Computed values

Formula, Space group, Theory, Mean free path of electrons at 300 K in r2SCAN [nm]
Zr2PS2, "R-3m, rhombohedral", "phonons alone in r2SCAN, at 300 K", 2.3